First-principles data

Crystal  Symmetry  Case  Functional  Result
Na2CaSnBr6  R3  Mg_{Na} (site 2 of 2), 1 out of 6  HLE16  total spin moment per cell 1 Bohr magnetons; largest atomic spin magnetic moment 0.470 Bohr magnetons
NaCl-type SrS  -  H_{i}^0, calculated in a cell of 32 atoms  DFT-r2SCAN  total spin moment per cell 1 Bohr magnetons